DFT results

| compound | symmetry | system | theory | result |
|---|---|---|---|---|
| cubic MgMo₂O₄ | Fd-3m, no. 227 | transition: Néel | r2SCAN+U fit to orders | molecular-field Néel point (fit to ordered spin states) 424 K; Curie-Weiss temperature from energy mapping -1265 K |
| tetragonal BiFeO₄ | I4₁md, no. 109 | transition: Néel | r2SCAN+U fit to orders | molecular-field Néel point (fit to ordered spin states) 332 K; Curie-Weiss temperature from energy mapping -506 K; width of the magnon spectrum from mapping the energies of magnetic orders onto a spin model 35 meV; magnon velocity from energy mapping 10.3 km s⁻¹ |